Simulation summary

Σ21 (4-21)[11-2] symmetric tilt grain boundary in rock-salt TiN by r²SCAN => largest cavity radius, center to nearest nucleus 2.01 angstrom
the Σ5 (110)/(7-10)[001] asymmetric tilt grain boundary in fcc Ir by r²SCAN => largest cavity radius, center to nearest nucleus 2.24 angstrom
Σ5 (001) twist grain boundary in fluorite CoSi2 by r²SCAN (remark: may include another fault beside the boundary; a lower structure may exist) => largest cavity radius, center to nearest nucleus 2.35 angstrom
the Σ29 (730)[001] symmetric tilt grain boundary in fcc Cu by r²SCAN => largest cavity radius, center to nearest nucleus 2.04 angstrom
Σ5 (310)[001] symmetric tilt grain boundary in β-Sn by r²SCAN (remark: r2SCAN puts another bulk phase lower; a lower structure may exist; may depend on the cell's size; the boundary is a wide layer) => largest cavity radius, center to nearest nucleus 2.56 angstrom
Σ21 (4-21)[11-2] symmetric tilt grain boundary in CsCl-type RhAl by r²SCAN => largest cavity radius, center to nearest nucleus 2.21 angstrom
the (22-45) twin boundary in WC-type TaN by r²SCAN (remark: a lower structure may exist) => largest cavity radius, center to nearest nucleus 2.53 angstrom
Σ = 17 (410)[001] symmetrical tilt boundary in CsCl-type RuAl by r²SCAN (remark: a lower structure may exist) => largest cavity radius, center to nearest nucleus 2.15 angstrom
Σ9 (111)/(-1-15)[1-10] asymmetric tilt grain boundary in bcc Mo by r²SCAN => largest cavity radius, center to nearest nucleus 2.20 angstrom
asymmetric 22.6° grain boundary (13 -11 3)/(7 13 -9) (Σ13) in fcc Rh by r²SCAN => radius of the largest sphere containing no nuclei 2.21 angstrom
the (10-15)[1-210] symmetric tilt grain boundary in hcp Os by r²SCAN => largest cavity radius, center to nearest nucleus 2.14 angstrom
Σ3 (111)[1-10] symmetric tilt grain boundary in rock-salt ZrN by r²SCAN => largest cavity radius, center to nearest nucleus 1.99 angstrom
Σ7 (321)[-111] symmetric tilt grain boundary in fcc Al by r²SCAN => largest cavity radius, center to nearest nucleus 2.24 angstrom
(10-12)[1-210] STGB in hcp Hf by r²SCAN => largest cavity radius, center to nearest nucleus 2.23 angstrom
44° asymmetrical (1 0 1)/(4 3 -5) grain boundary of Ru2Al3 (Os2Al3 structure) by r²SCAN => radius of the largest sphere containing no nuclei 2.12 angstrom
the (210) twin boundary in MnP-type NiSi by r²SCAN => largest cavity radius, center to nearest nucleus 2.26 angstrom
the Σ17 (410)[001] symmetric tilt grain boundary in fcc Au by r²SCAN => largest cavity radius, center to nearest nucleus 2.32 angstrom
Σ17 (410)[001] symmetric tilt grain boundary in fluorite NiSi2 by r²SCAN (remark: a lower structure may exist) => largest cavity radius, center to nearest nucleus 2.57 angstrom
(-401) twin grain boundary of β-Ga2O3 by r²SCAN => largest cavity radius, center to nearest nucleus 2.15 angstrom
the Σ13 (510)[001] symmetric tilt grain boundary in bcc Nb by r²SCAN => largest cavity radius, center to nearest nucleus 2.34 angstrom
Σ37 (610)[001] symmetric tilt grain boundary in diamond-cubic Ge by r²SCAN (remark: may depend on the cell's size) => largest cavity radius, center to nearest nucleus 2.78 angstrom
(01-12) twin boundary in corundum Al2O3 by r²SCAN => largest cavity radius, center to nearest nucleus 1.93 angstrom
the Σ77 (8-23)[11-2] symmetric tilt grain boundary in bcc W by r²SCAN => largest cavity radius, center to nearest nucleus 2.31 angstrom
asymmetric Σ3 (110)//(114) tilt boundary about [1-10] in BCC Fe by r²SCAN (remark: r2SCAN probably overstates its magnetism; a lower structure may exist) => largest cavity radius, center to nearest nucleus 1.86 angstrom